| crystal | symmetry | theory | rigidity modulus [GPa] | Young's modulus [GPa] |
|---|---|---|---|---|
| Mn16O31N | Fmm2 | r2SCAN+U | 115 | 299 |
| triclinic Sr<sub>16</sub>Cu<sub>7</sub>MnO<sub>28</sub> | P1 | r2SCAN+U | 59 | 149 |
| YHf2N3 | P-3m1 | r2SCAN | 159 | 390 |
| monoclinic Y<sub>5</sub>Ni<sub>2</sub> | C2/c | PBEsol | 19 | 52 |
| orthorhombic Ti<sub>2</sub>FeRu<sub>3</sub>Rh<sub>2</sub>B<sub>2</sub> | Pbam | r2SCAN | 133 | 341 |
| tetragonal Y<sub>2</sub>Pt<sub>4</sub>AlSi<sub>3</sub> | P-4m2 | r2SCAN | 38 | 106 |
| Pd2BiTe | P-6m2 | r2SCAN | 27 | 74 |
| orthorhombic Cs<sub>2</sub>Se<sub>2</sub> | Immm | r2SCAN+rVV10 | 2 | 6 |
| Sc17RuMo3O36 | P1 | r2SCAN | 77 | 201 |
| rhombohedral AuTi<sub>5</sub>N<sub>4</sub> | R-3m | r2SCAN | 126 | 321 |
| hexagonal HfMn<sub>6</sub>GaGe<sub>5</sub> | P6mm | r2SCAN | 97 | 238 |
| triclinic Gd<sub>3</sub>YMo<sub>6</sub>O<sub>24</sub> | P1 | r2SCAN | 29 | 77 |